According to BEEF-vdW on rev-vdW-DF2 geometries, an ordered monolayer of the sulfonic acid C6H6O3S (R-SO3H → RSO3* + ½ H2, R = phenyl) on clean Ir(111) (remark: this kind of calculation missed its lab check) has a molecular areal density of lowest energy per molecule (candidates 3.93, 4.49 and 5.24) of 3.93 molecules/nm².
According to r2SCAN-D4//ωB97X-D3(BJ), the gas-phase dissociative electron attachment e⁻ + Co(acac)(C4H6) → Co(C4H6)⁻ + acac (acac: acetylacetonato, ligand: butadiene) (remark: not checked against measurements; a ground state's spin is unsure) has a thermochemical threshold Eth(0 K) of 4.03 eV.
At the r2SCAN with HSE06 band edges level, Pb on Ti's site in cubic SrTiO3 (space group Pm-3m) (remark: spin-orbit coupling matters here, and is left out; a charge may not be stable; the host's gap is unsure) shows a (−2/0) thermodynamic transition level above the valence band edge of 3.11 eV and a (−2/0) thermodynamic transition level below the conduction band edge of 0.22 eV.
According to LAK on r2SCAN geometries, an O atom (bonded to 2 Ga and 1 Zn; 3.39 Å from the defect) at an O vacancy holding one H (charge +1; as H on metal; the missing O was bonded to 2 Ga and 1 Zn; nearest metals Ga at 1.8 Å, Ga at 2.2 Å, Zn at 2.4 Å, Ga at 2.9 Å and Ga at 3.1 Å) in amorphous Ga-Zn oxide (Ga:Zn = 5:1) (remark: such values missed their lab check; a learned potential made the glass) has a ¹⁷O QCC (C_Q) of 5.44 MHz.